Calculated properties

Compound & Space group & Case & Functional & Remark & Calculated band gap [eV] & measured \\
\hline
V-Pd-Pt compound V2Pd3Pt3 & Pmmm, orthorhombic & fixed Nb2Pd3Pt3 cell & hybrid DFT (HSE06) & - & 0.00 & - \\
Zr3TiS8 & R-3m & at 1 GPa & rev-vdW-DF2 & - & 0.26 & - \\
molybdenum(IV) selenide & R-3m, rhombohedral & fixed SnSe2 cell & TASK & - & 0.00 & unstrained MoSe2 (P63/mmc): band gap 1.09 eV \\
Li4SnSiS6 & P1 & - & WC & - & 2.41 & - \\
Ir2Pt2Cu3 & C2/m & - & HSEsol & - & 0.00 & - \\
CdAl4SbAs3Se & Pm & +0.75% biaxial strain in the (100) plane & hybrid DFT (HSE06) & - & 1.55 & - \\
Sc3IrO6 (scandium iridium oxide) & R-3, rhombohedral & biaxially strained by +1% in the (0001) plane & hybrid DFT (HSE06) & - & 3.84 & - \\
Sc-Ni-Zn compound ScNi4Zn & F-43m, cubic & ε_biax = +1.5% in the (001) plane, all other strains zero & HISS & - & 0.00 & - \\
MgTeMoO6 & P2_12_12, orthorhombic & - & hybrid DFT (HSE06) & - & 4.18 & - \\
Ta-Pt-Co-Zn compound TaPtCoZn & F-43m, cubic & - & hybrid DFT (HSE06) & not the ground state & 0.00 & - \\
CsNiRhCl6 (cesium nickel rhodium chloride) & P-31m, trigonal & - & hybrid DFT (HSE06) & - & 0.00 & - \\
IBr3 & P-1, triclinic & at 1 gigapascals & r²SCAN+rVV10 & - & 1.29 & - \\
In2Al10AsP7Sb4 & Cm, monoclinic & - & DFT (PBEsol) & doubtful: the gap is so narrow that the bands may be crossed or inverted & 0.04 & - \\
LaCr4Se8 (lanthanum chromium selenide) & R-3m, rhombohedral & ↑↓↑↓ spin stacking of (10-10) planes & HSEsol & - & 0.00 & - \\
C4H4As8 & P2_1/c, monoclinic & at 16 gigapascals & DFT (r2SCAN) & - & 0.00 & - \\
NaPbTiBiO6 & F-43m, cubic & - & WC & - & 0.90 & - \\
tungsten monocarbide & P4/nmm, tetragonal & biaxially strained by +1.5% in the (100) plane & DFT-LDA & - & 0.00 & unstrained WC (P-6m2): band gap 0 eV (a metal, no gap) \\
Hf5AlC2 (hafnium aluminum carbide) & P-6m2, hexagonal & - & MN12-SX & - & 0.00 & - \\
PtNi & R-3m & - & LDA+SOC & - & 0.00 & Pt0.5Ni0.5 (alloy, disordered fcc, Fm-3m): band gap 0 eV (a metal, no gap) \\
Hf3PtS7Se & P3m1, trigonal & - & SCAN & - & 0.80 & - \\
SnCd3S4 (tin cadmium sulfide) & Pm, monoclinic & - & WC & - & 0.78 & - \\
C2H6Cd & P2_1/c, monoclinic & - & revM11 & - & 9.80 & - \\
Si2C3 & R3m, rhombohedral & at 2 gigapascals & DFT-LDA & - & 0.00 & - \\
PbRuO3 (lead ruthenium oxide) & P2_1/m, monoclinic & - & PBEsol+DMFT & - & 0.38 & - \\
Rb2NaCoH6 (rubidium sodium cobalt hydride) & P-3m1, trigonal & - & DFT-LDA & - & 1.84 & - \\
borane trimethylamine complex & R3m, rhombohedral & at 3 gigapascals & SCAN+rVV10 & - & 7.07 & - \\
Cd7BeS6Se2 & P3m1, trigonal & ε_biax = +2% in the (11-20) plane, all other strains zero & hybrid DFT (HSE06) & - & 1.49 & - \\
Nb3Si5C8 & P3m1, trigonal & at 6 gigapascals & hybrid DFT (HSE06) & - & 0.00 & - \\
Zn2CdS3 & Cmc21 & - & DFT (PBEsol) & - & 1.70 & - \\
Ba5Hf4O13 (barium hafnium oxide) & I4/mmm, tetragonal & uniaxially strained by +2% along [001] & DFT (PBEsol) & - & 3.59 & - \\
W-Ni compound W4Ni & I4/m, tetragonal & fixed Fe4Ni cell & DFT (r2SCAN) & - & 0.00 & - \\
Si7C & Pmm2, orthorhombic & fixed Ge7C cell & HSEsol & - & 0.42 & - \\